Computed values

Within LAK on r2SCAN geometries, an In atom (neighbours O at 2.15, 2.17, 2.20, 2.21, 2.35 and 2.55 Å; H at 2.33 Å; nearest metal Ga at 3.07 Å; 2.15 Å from the defect) at an O vacancy holding one H (charge 0; as H on metal; the missing O was bonded to 1 In and 3 Zn; nearest metals Zn at 1.8 Å, Zn at 1.9 Å, In at 2.1 Å, Zn at 2.3 Å and Zn at 3.4 Å) in reduced-density amorphous InGaZnO4 (ρ = 4.75 g cm⁻³) (remark: a learned potential made the glass; this form is never the stable one in HSE06) is found to have an integrated s spin density within the atom's PAW sphere of 0.003 electrons, a p spin population ρ_p inside the atom's PAW sphere of 0.001 electrons and a n_d↑ − n_d↓ in the atom's PAW sphere of 0.001 electrons.